First-principles data

When a tetragonal Tl$_2$CdGeS$_4$(001) slab (I$\bar{4}$2m, tetragonal) (9.7 Å thick layer) is calculated with DFT-r2SCAN, the surface energy is 0.86 J/m².
When rhombohedral HfSeHBr (R3m, rhombohedral) is calculated with DFT (LDA) (remark: doubtful: it includes the strain energy of another functional's geometry), the formation energy from the elements is -1.32 eV per atom.
We ran DFT-r2SCAN on monoclinic Si$_2$CSn (P2/m, monoclinic) and found that its average DOS within approximately ±0.4 eV of the Fermi level is 0.064 states/eV per atom.
When W$_{\mathrm{Ta}}$ in rhombohedral Ba$_3$Ta$_2$O$_8$ (R$\bar{3}$m, rhombohedral) (1 in every 4 substituted) is calculated with DFT-HSE06 (remark: doubtful: it includes the strain energy of another functional's geometry), the substitution energy is 4.34 eV.
When monoclinic Ti$_2$TaSi$_4$Ge$_2$ (C2, monoclinic) is calculated with DFT-r2SCAN, the bulk modulus K is 156 GPa.
When a tetragonal LaCoGeN(100) slab (P4/nmm, tetragonal) (3.8 Å thick layer) is calculated with HISS, the magnetic moment is 0.45 μ_B/atom.
We ran DFT-r2SCAN on orthorhombic Ti$_2$Co$_3$NiSi$_4$ (C222, orthorhombic) and found that its cell volume per atom is 12.6 A^3/atom.
When a trigonal Ti$_3$TaSn$_2$(10$\bar{1}$0) slab (P$\bar{3}$m1, trigonal) (12.1 Å thick layer) is calculated with DFT-PBEsol, the work function is 4.21 eV.
When Nb$_{\mathrm{Zr}}$ in a sheet of Hf$_2$ZrS$_4$Se$_2$ (1 in every 4 substituted) is calculated with DFT-HSE06, the electron affinity χ is 5.13 eV.
We ran DFT-HSE06 on the (010) surface of Cd3ZnS3Te (Cm) (8.3 Å film) and found that its calculated band gap is 2.69 eV.
When a neutral Al vacancy (site 1 of 3) in Ga3Al3PAs5 (P1) (24-atom cell, from the pure elements) is calculated with PET-OMat-S (machine-learned potential), the defect formation energy is 4.01 eV.
We ran DFT-PBEsol on Zn substituting for Ga (site 2 of 8) in Ga8PAs7 (Cm) (1 in 16) and found that its substitution energy is 0.68 eV.